First-principles data

HfF4(100), reaction Hf(DME)* + 4 F* → Hf vacancy + HfF4(DME)(g) (DME = 1,2-dimethoxyethane) at a top Hf atom (originally bonded to 6 F), 1.52 nm² cell by RPBE//r²SCAN+rVV10 (remark: not checked against measurements) -> energy change on desorption of the etch product -0.16 eV
the transition state of the gas-phase oxidative addition RuCl4 + N2H4 → Ru(NH2)2Cl4, singlet path, step 1 of 2 by ωB97X-V (remark: spin-contaminated) -> interatomic distance for the N–N bond that undergoes cleavage 1.43 Å, Mayer index for the N–N bond that undergoes scission 1.06, Ru–N bond length (shorter bond formed by the reaction) 2.09 Å, Ru–N bond order (Mayer) for the shorter of the bonds formed in the reaction 0.53, Ru···N separation for the longer bond made in the reaction 2.64 Å, bond order from Mayer analysis of the longer Ru–N bond formed on going from reactants to products 0.12
isolated Zn adatom at the A-type step (square microfacet) of Ag(111) by transition-state theory on r²SCAN+rVV10 (remark: this method missed its lab check on barriers) -> per-path rate constant for hopping along the foot of the step at 25 °C 2.4e+07 s⁻¹, per-path rate constant for hopping along the foot of the step at 100 °C 2.7e+08 s⁻¹, per-path rate constant for hopping along the foot of the step at 250 °C 4.2e+09 s⁻¹, per-path rate constant for hopping along the foot of the step at 400 °C 1.9e+10 s⁻¹
gaseous CdMe2, name: dimethylcadmium by binary-encounter-Bethe (BEB) theory on G0W0 levels//ωB97X-D3(BJ) (remark: this method missed its lab check) -> maximum total electron ionization cross section σ_max 11.6 Å²
amorphous In-Ga oxide (In:Ga = 1:5), O atom (bonded to 1 In and 2 Ga; 3.89 Å from the defect) at interstitial H (charge -1; as a hydroxyl; nearest metals Ga at 2.6 Å, Ga at 2.6 Å, Ga at 2.8 Å, Ga at 2.8 Å and In at 3.0 Å) by DFT-r2SCAN (remark: such values missed their lab check; a learned potential made the glass; the structure isn't a minimum in HSE06; metals trap two of the electrons, and in HSE06 such forms are almost never as stable as charge +1; includes a lasting rearrangement of the glass) -> nuclear quadrupole coupling constant C_Q of ¹⁷O 4.91 MHz, EFG asymmetry parameter η 0.21
indium gallium oxide (amorphous, 3 In per 1 Ga), In atom (neighbours O at 2.08, 2.09, 2.13, 2.21, 2.21 and 2.64 Å; nearest metal Ga at 3.25 Å; 2.59 Å from the defect) at interstitial H (charge +1; as a hydroxyl; nearest metals Ga at 2.2 Å, In at 2.6 Å, In at 2.6 Å, In at 2.7 Å and In at 2.7 Å) by DFT-r2SCAN (remark: such values missed their lab check, which had only other elements; a learned potential made the glass) -> quadrupole coupling constant C_Q of ¹¹⁵In -135 MHz, EFG asymmetry parameter η 0.53
a-In–Ga–Zn–O with cation ratio In:Ga:Zn = 10:1:1, In atom (bonded to 5 O; to 6 O without the defect; 3.82 Å from the defect) at interstitial H (charge +1; as a hydroxyl; nearest metals Zn at 2.5 Å, In at 2.8 Å, In at 2.9 Å, In at 3.0 Å and In at 3.0 Å) by DFT-r2SCAN (remark: not checked against measurements; a learned potential made the glass; the structure isn't a minimum in HSE06; includes a lasting rearrangement of the glass; without the cell's charged background, about 0.2 eV higher per unit of positive charge; with the core hole its sign may differ) -> In 1s BE shift (initial state only) vs. mean In BE of the defect-free film -0.18 eV, initial-state In 1s core-level binding energy shift relative to the same atom in the defect-free structure 0.11 eV
Cd adatom on free-standing 1L 1H-MoTe2 with one V_Mo point defect by r²SCAN+rVV10 (remark: not checked against measurements; assumes that the spin changes freely) -> penetration barrier through the sheet from the most stable site 1.62 eV
Ru (ruthenium) in P63/mmc, argon atoms randomly occupying ruthenium lattice sites, c = 6.2/100 per lattice site by r²SCAN on PBEsol geometries -> rough proportion of the projected density of states (PDOS) at the Fermi energy due to ruthenium 98 %, rough proportion of the projected density of states (PDOS) at the Fermi energy due to argon 2 %
the reaction cyclo[C(CH2O)CHCHCHCH]* + O* → cyclo[C(CHO)CHCHCHCH]* + OH* on Rh(100) by rev-vdW-DF2 (remark: this method missed its lab check) -> activation barrier with respect to the separately adsorbed reactants 1.23 eV
α-quartz GeO2 in P3121, Y on Ge's site next to Y on Ge's site, in its lowest form at each charge by DFT-HSE06 (remark: depends on the cell's size; not checked against measurements) -> hydrostatic strain-induced shift in formation energy for charge state q = 0 at ΔV/V = -1.5% 80 meV, hydrostatic strain-induced shift in formation energy for charge state q = 0 at ΔV/V = +1.5% -81 meV, change in defect formation energy at -2% biaxial strain in the (001) plane for charge state 0 126 meV, change in defect formation energy at +2% biaxial strain in the (001) plane for charge state 0 -155 meV, formation energy at -1% strain under [100] uniaxial stress relative to the unstrained crystal, charge state 0, energetically most favourable orientation -27 meV, formation energy at +1% strain under [100] uniaxial stress relative to the unstrained crystal, charge state 0, energetically most favourable orientation -54 meV
amorphous In-Ga-Zn oxide (In:Ga:Zn = 1:3:6), Ga atom (bonded to 4 O; 2.46 Å from the defect) at an O vacancy (charge +2; the missing O was bonded to 1 Ga and 3 Zn; nearest metals Zn at 2.0 Å, Zn at 2.1 Å, Zn at 2.1 Å, Ga at 2.5 Å and Zn at 3.2 Å) by DFT-r2SCAN (remark: such values missed their lab check; a learned potential made the glass) -> ⁷¹Ga QCC (C_Q) 28.0 MHz, EFG asymmetry parameter η 0.15
reactant-side complex (gas-phase protolysis, Hf(NH2)3Cl + NH3 → Hf(NH2)4 + HCl), spin singlet by ωB97X-D3(BJ) -> scissile Hf–Cl bond distance 2.43 Å, Mayer bond order of the Hf–Cl bond broken in the reaction 0.91, scissile H–N bond distance 1.02 Å, Mayer bond order of the H–N bond broken in the reaction 0.97, separation of the hafnium and nitrogen atoms between which the reaction forms a bond 2.46 Å, Hf-N MBO (bond formed on reaction) 0.29
rock-salt SrO with 2 Be for Sr in 16 formula units, one quasi-random cell, stress-free by DFT-PBEsol (remark: not checked against measurements) -> energy ΔE relative to a phase-separated mixture of 0.875 SrO (B1) and 0.125 BeO (B4) 193.5 meV per formula unit
non-crystalline Ga2O3, O atom (bonded to 3 Ga; 3.89 Å from the defect) at an O vacancy holding one H (charge +1; as H on metal; the missing O was bonded to 3 Ga; nearest metals Ga at 1.8 Å, Ga at 2.1 Å, Ga at 2.4 Å, Ga at 3.2 Å and Ga at 3.5 Å) by HSE06 on r²SCAN geometries (remark: such values missed their lab check; a learned potential made the glass) -> nuclear quadrupole coupling constant C_Q of ¹⁷O 5.68 MHz
BeTe (beryllium telluride) in F-43m, under uniaxial tension along [100], all other stress components relaxed by DFT-r2SCAN (remark: this method missed its lab check; in r2SCAN an instability sets in before the peak) -> tensile σ_ideal (first true-stress peak) 25.5 GPa, σ_ideal/E 0.319
tetragonal SrTiO3 in I4/mcm, Co on Ti's site, net spin 2 μB at charge +1 and 1 μB at charge 0 by DFT-HSE06 (remark: the same atoms are lower as another defect; the spin is unsure; depends on the cell's size; may include a distortion of the host itself; such barriers missed their lab check, and real ones can be far lower) -> height of the crossing point above the initial-state minimum in the configuration coordinate diagram, electron capture at q = +1 1.34 eV, Marcus barrier for conduction-band electron capture by the +1 charge state 1.30 eV, classical barrier for hole capture at charge state 0 (configuration-coordinate diagram) 0.06 eV, nonradiative hole capture barrier in the Marcus approximation, charge state 0 before capture 0.06 eV
anatase-based superlattice with TiO2 and SiO2 layers parallel to the (001) plane, I-4m2 symmetry, alternating blocks of 5 and 1 cation planes, mechanically free by r²SCAN+rVV10 (remark: not checked against measurements; functionals give different space groups) -> average Ti bond length 1.935 Å, shortest Ti bond length 1.906 Å, effective coordination number (ECoN) of Ti 5.9, maximum titanium offset with respect to its site in the ideal structure 0.15 Å, average Si bond length 1.804 Å, shortest Si bond length 1.720 Å
monoclinic zirconium dioxide in P21/c, complex of substitutional Ta on the Zr site and a H interstitial, charge +1, spin 1/2, about C1 symmetry, nucleus: H with 1 O at 0.98 Å and 1 Ta at 2.36 Å, part of the defect, 2.36 Å from the atom with the most spin by DFT-HSE06 (remark: this charge is never the stable one) -> eigenvalue of A(¹H) closest to zero 14.4 MHz, middle principal ¹H HFC value by magnitude 15.2 MHz, largest-magnitude principal value of the ¹H hyperfine tensor 28.8 MHz
Q³ α-cristobalite SiO2(101) surface (4.9 SiOH nm⁻²), band of the Si-O stretch of OH bonded to Si (mixed with the motion of the slab's own bonds; the higher in wavenumber of 2 such; 2 modes per cell) at the reacting site before the step O-HfCl3* + glycol → O-HfCl2(OCH2CH2OH)* + HCl (earlier: HfCl4 binds at O-H and loses Cl as HCl), cell area 1.6 nm² by rev-vdW-DF2 (remark: such values missed their lab check in r2SCAN+rVV10) -> intensity-weighted mean harmonic frequency 959 1/cm
bare Si0.5Ge0.5(100) slab with surface dimers buckled in a p(2 × 2) pattern, surface Si atom (bonded to Si and 2 Ge, and to Cl and Ti of the adsorbate; 0.7 Å below the adsorbate-free surface's top heavy atom) beside reacted TiCl4 (split into Cl3Ti (on Ge and Si) and Cl (on Si)), adsorbed at an areal density of 0.82/nm² by PBEsol ΔSCF on r²SCAN+rVV10 geometries (remark: its lab check passed, but had no case like this; one random arrangement of the alloy; other products may be lower) -> Si 2p3/2 BE (vs. E_vac of the adsorbate-free surface, one-point calibration to experiment) 105.07 eV, Si 2p3/2 binding energy shift relative to the substrate peak 0.77 eV
cation–anion codoped Pca2₁ HfO2 (Y on 3.12% of cation sites, F on 1.56% of anion sites), no applied stress, one SQS realization with cell contents Hf31YO63F by r²SCAN+rVV10 -> volumetric mass density 10.359 g cm⁻³, effective polar phonon frequency ω_eff 309 1/cm
gaseous Zr(OMe)4(SMe2)⁺, doublet, cation of: (dimethyl sulfide)tetramethoxozirconium by ωB97X-D3(BJ) -> max. bond angle O-Zr-S 137 degrees
WSe2 (tungsten diselenide) in P63/mmc, 2H, relaxed (pure) shear in the (0001)[1-100] system by r²SCAN+rVV10 -> minimum acoustic wave modulus ρv_min² (5.2% shear strain) 0.8 GPa